| compound | case | method | beta angle of the monoclinic unit cell [degrees] | V/N_cation [Å3] |
|---|---|---|---|---|
| ZrO2 in the monoclinic P21/c phase with cation-site fractions of 12.5% La and 6.25% Si and a compensating O-site vacancy fraction of 3.12% | no applied stress, one SQS realization with cell contents Zr26La4Si2O62 | r²SCAN+rVV10 | 98.9 | 36.30 |